## C15 CePt2
OFR2 results
DOS within ~0.4 eV of EF: 1.284 states/eV per atom
spin polarization P close to the Fermi level: 53.73 %
largest single-site spin moment (m_max): 0.831 Bohr magnetons

## MoAl(110) surface (space group Fd-3m), 4.4 Å thin film
DFT-r2SCAN results
theoretical E_gap: 0.00 eV

## Pt3Al (space group Pm-3m)
DFT (LDA) results
DOS within ~0.4 eV of EF: 0.606 states/eV per atom

## PtAg3Zn4 (space group P4/mmm), (110) surface, 6.1 Å film
DFT-HSE06 results
theoretical E_gap: 0.00 eV

## HfZr2Rh3(010) surface (space group Immm), 8.7 Å thin film
DFT (LDA) results
remark: doubtful: it includes the strain energy of another functional's geometry
surface energy per unit area: 2.44 J m⁻²

## zinc oxide (space group F-43m), substitutional arsenic impurity at the oxygen site, 1 out of 16
HSEsol results
M_tot per cell: 1 Bohr magnetons
largest single-site spin moment (m_max): 0.295 Bohr magnetons

## AgCuHgSiSe4 (space group I-4), Ga substituting for Hg, 1 in 4
PET-OMat-S (machine-learned potential) results
ΔE_sub: -0.16 eV

## monoclinic tungsten trioxide (space group P2_1/c), substitutional lead impurity at the tungsten site (site 2 of 2), 1 out of 8
DFT-HSE06 results
remark: doubtful: the moment doesn't fit the electron count, so bands are partly filled on this k-mesh
theoretical max. energy gap near EF: 2.453 eV
theoretical E_LUMO − E_HOMO: 0.000 eV
M_tot per cell: 0.744 Bohr magnetons
largest single-site spin moment (m_max): 0.077 Bohr magnetons
experimental value: undoped WO3 (P21/c): band gap 2.7 eV (indirect)

## LaFeCN(100) surface (space group P4/nmm), 9.0 Å thin film
PET-OMat-S (machine-learned potential) results
surface energy per unit area: 1.49 J m⁻²

## YbFe2Ge2 (space group I4/mmm)
DFT-PBEsol results
largest single-site spin moment (m_max): 1.141 Bohr magnetons

## Hf3Ti2C5 (space group C2/m), Nb substituting for Ti, 1 in 6
DFT-r2SCAN results
DOS within ~0.4 eV of EF: 0.148 states/eV per atom

## Ti2AlC(11-20) surface (space group R3m), 6.1 Å thin film
HISS results
remark: doubtful: it includes the strain energy of another functional's geometry
surface energy per unit area: 2.68 J m⁻²

## InGaAlAs3(11-20) surface (space group P3m1), 6.2 Å thin film
PBEsol+D3(BJ) results
electron affinity (EA): 4.66 eV

## Ca4LaY3Te7S (space group C2/m), middle impurity pair
DFT-r2SCAN results
DOS within ~0.4 eV of EF: 0.436 states/eV per atom
defect pairing energy (negative when pairing is favourable): 0.223 eV

## TiTaAl4 (space group I-4m2), Sn substituting for Al (next to 8 Al and 4 Ti), 1 in 16
r2SCAN+SOC results
DOS within ~0.4 eV of EF: 0.472 states/eV per atom

## ScNbCo4 (space group F-43m), neutral missing scandium atom, supercell of 24 atoms
DFT-PBEsol results
DOS within ~0.4 eV of EF: 1.308 states/eV per atom

## SrPtIn(10-10) surface (space group P-62m), 19.7 Å thin film
DFT-r2SCAN results
nearest-neighbor distance averaged over all atoms: 2.934 angstrom
slab thickness d between the centres of the outermost atoms: 18.57 angstrom
shortest interatomic contact: 2.734 angstrom

## Sr2Pt3Zn6(10-10) surface (space group P-62m), 13.3 Å thin film
DFT-PBEsol results
surface energy per unit area: 1.00 J m⁻²

## In4Sn5 (space group C2/m)
DFT-r2SCAN results
theoretical E_gap: 0.00 eV

## Zr4GaSi, (101) slab, film thickness ~8 Å, plane indexed on the ordered lattice
DFT-HSE06 results
DOS within ~0.2 eV of EF: 0.663 states/eV per atom

## Cu8Sn (space group I4/mmm), neutral missing copper atom (next to 10 Cu and 2 Sn), Cu-rich limit, 27-atom supercell
DFT-r2SCAN results
defect formation enthalpy ΔHf: 0.63 eV

## K2HfNbO6 (space group Fm-3m), substitutional cesium impurity at the potassium site, 1 out of 8
r2SCAN+SOC results
remark: doubtful: it includes the strain energy of another functional's geometry
ΔE_sub: 1.22 eV

## ordered Cd0.8Hg0.2S0.8Se0.2(010) surface (space group Cm), 8.3 Å thin film
DFT-r2SCAN results
surface energy per unit area: 0.38 J m⁻²

## FePt3 (space group P6_3/mmc)
TASK results
magnetization M: 1.26 μB per atom
experimental value: FePt3 (disordered fcc, Fm-3m): saturation moment per atom 1 μB (disordered by cold working, low temperature)

## TaNi6In (space group P4/mmm), neutral missing nickel atom (next to 4 In and 8 Ni), vs. pure elements, 32 atoms/cell
DFT-r2SCAN results
defect formation enthalpy ΔHf: 0.85 eV

## Ga3Bi(10-10) surface (space group P6_3/mmc), 5.7 Å thin film
OFR2 results
work function Φ: 4.25 eV

## YAu2Al2 (space group I4/mmm), (100) surface, 10.2 Å film
DFT-r2SCAN results
work function Φ: 4.35 eV

## tantalum diselenide, 2D slab
DFT (LDA) results
work function Φ: 5.69 eV

## TaIr8Al27 (space group Cm), close pair
r2SCAN+SOC results
remark: doubtful: it includes the strain energy of another functional's geometry
defect pairing energy (negative when pairing is favourable): -0.001 eV

## TaNb2Cd2 (space group I4/mmm)
PBEsol+DMFT results
largest screened d-shell local moment in the paramagnetic phase: 0.120 Bohr magnetons
maximum equal-time d-shell moment: 1.776 Bohr magnetons
ratio of the quasiparticle effective mass to the band mass: 1.095

## CaSnTeO6 (space group P312)
MACE-MPA-0+D3(BJ) (machine-learned potential) results
C44: 46.77 GPa
νH: 0.284
polycrystalline longitudinal sound velocity: 5.813 km/s
transverse acoustic velocity vT in polycrystalline form: 3.194 km/s
θD from the mean sound velocity: 443.7 K

## MgSbSe2Br(100) surface (space group C2/m), 13.0 Å thin film
DFT-HSE06 results
theoretical E_gap: 1.65 eV